Calculated properties

wurtzite AlN [P63mc], Pt on Al's site, charge 0, spin 3/2, about C3v symmetry, nucleus: Al with 4 N at 1.88 to 1.89 Å, 3.14 Å from the atom with the most spin, mean of 3 alike | PBEsol on HSE06 geometries (remark: the isotropic part lacks core polarization) | ²⁷Al isotropic hyperfine coupling constant 1.29 MHz | ²⁷Al dipolar hyperfine coupling b (A$_∥$ = a$_{iso}$ + 2b) 0.54 MHz